Calculated properties

We ran LDA on Hf substituting for In in InGaB2P4 (Amm2) (1 in 4) (remark: doubtful: it includes the strain energy of another functional's geometry) and found that its substitution energy is -0.47 eV.
We ran HSE06 on the point defect Sn_Ga (site 1 of 3) in orthorhombic Ga4InPt3La2 (C222) (1 in 12) and found that its substitution energy is 0.20 eV.
When La substituting for Sr (next to 5 Ga and 2 Ge) in Sr4Ga3Ge (Pmm2) (1 in 16) is calculated with r²SCAN+SOC (remark: doubtful: it includes the strain energy of another functional's geometry), the substitution energy is -0.33 eV.
We ran HSE06 on Cd substituting for Sc in MgScNO (P4/mmm) (1 in 8) and found that its substitution energy is 7.33 eV.
When Pd substituting for Co in HfCoSi (Pnma) (1 in 8) is calculated with PBEsol, the substitution energy is 0.00 eV.
We ran vdW-DF2 on the point defect Co_Rh in rhombohedral RhKO2 (R-3m) (1 in 7) and found that its substitution energy is -0.11 eV.
When the point defect Mn_Cr in cubic Laves phase Cr2Ta (1 in 16) is calculated with MACE-MPA-0 (machine-learned potential), the substitution energy is -0.25 eV.
When the point defect Re_Ga in chalcopyrite GaAgSe2 (1 in 8) is calculated with r²SCAN+D3(BJ) (remark: doubtful: it includes the strain energy of another functional's geometry), the substitution energy is 3.55 eV.
We ran LDA on the point defect C_N in rhombohedral Y2NO (R-3m) (1 in 7) (remark: doubtful: it includes the strain energy of another functional's geometry) and found that its substitution energy is 3.19 eV.
We ran MS1 on the point defect Au_Ag (3-fold site) in monoclinic Ag3SiF7 (Cm) (1 in 9) (remark: doubtful: it includes the strain energy of another functional's geometry) and found that its substitution energy is 1.26 eV.
We ran r²SCAN+rVV10 on Cd substituting for W in wolframite-type MgWO4 (P2/c) (1 in 4) and found that its substitution energy is 12.33 eV.
We ran PET-OMat-S (machine-learned potential) on Mo substituting for Sn in IrSn (P-3m1) (1 in 18) and found that its substitution energy is 1.24 eV.
We ran PBEsol on Ga substituting for Sn in Mg2SnZnO4 (Pm) (1 in 4) and found that its substitution energy is -0.11 eV.
When the point defect S_As (site 2 of 5) in monoclinic Al4Ga2As5Sb (Cm) (1 in 15) is calculated with HSE06 (remark: doubtful: it includes the strain energy of another functional's geometry), the substitution energy is 0.70 eV.
We ran PBEsol on Mo substituting for W in WAl3 (Pmm2) (1 in 8) and found that its substitution energy is -0.37 eV.
When the point defect P_N in trigonal MoHfN (P3m1) (1 in 9) is calculated with SCAN (remark: doubtful: it includes the strain energy of another functional's geometry), the substitution energy is 1.22 eV.
When P substituting for Se (site 1 of 6) in CdZn5Se6 (Cm) (1 in 18) is calculated with r2SCAN, the substitution energy is 2.13 eV.
We ran vdW-DF3-opt2 on the point defect P_N in cubic Zn2Ta3N (P4_132) (1 in 4) and found that its substitution energy is 2.97 eV.
We ran MACE-MPA-0 (machine-learned potential) on the point defect Au_Ni in hexagonal Pb3NiY5 (P6_3/mcm) (1 in 4) and found that its substitution energy is -0.86 eV.
When the point defect Ti_Hf (13-fold site) in tetragonal ZnRhHf4 (P4/mmm) (1 in 16) is calculated with r²SCAN+D3(BJ), the substitution energy is 0.20 eV.
We ran LDA on the point defect Co_Ni in tetragonal NiY2N2 (I4/mmm) (1 in 5) (remark: doubtful: it includes the strain energy of another functional's geometry) and found that its substitution energy is 0.57 eV.
We ran r2SCAN on the point defect Cd_Hg in tetragonal SnHgAg2Te4 (I-42m) (1 in 4) and found that its substitution energy is -0.70 eV.
We ran r²SCAN+D3(BJ) on the point defect Cu_Ga in rhombohedral GaS (R-3m) (1 in 14) and found that its substitution energy is 1.72 eV.
When Se substituting for S (site 4 of 4) in Sc5S7 (C2/m) (1 in 21) is calculated with HSE06 (remark: doubtful: it includes the strain energy of another functional's geometry), the substitution energy is 0.50 eV.
When the point defect Se_Ta in B-Ta2O5 (C2/c) (1 in 12) is calculated with r²SCAN+D3(BJ), the substitution energy is 10.04 eV.
When Se substituting for In in InSb (P3m1) (1 in 18) is calculated with PBEsol (remark: doubtful), the substitution energy is 1.56 eV.
We ran LDA on the point defect Ag_Mn in phi-Al10Mn3 (1 in 6) (remark: doubtful: it includes the strain energy of another functional's geometry) and found that its substitution energy is 1.38 eV.
When the point defect Cd_Cu in 2H-AlCuO2 (P6_3/mmc) (1 in 8) is calculated with MACE-MPA-0 (machine-learned potential), the substitution energy is 0.59 eV.
When the point defect Mo_Ge in tetragonal GeSe2 (I-42d) (1 in 10) is calculated with r2SCAN, the substitution energy is 0.65 eV.
When the point defect Mo_Ta in monoclinic Ta2Ti3C4 (C2/m) (1 in 6) is calculated with LDA (remark: doubtful: it includes the strain energy of another functional's geometry), the substitution energy is 0.68 eV.
When the point defect Bi_Sb (next to 6 Te) in monoclinic Sb4S3SeTe2 (Cm) (1 in 12) is calculated with optB88-vdW, the substitution energy is -0.17 eV.
We ran r2SCAN on Pb substituting for Ti in orthorhombic CaTiO3 (Pnma) (1 in 8) and found that its substitution energy is 8.14 eV.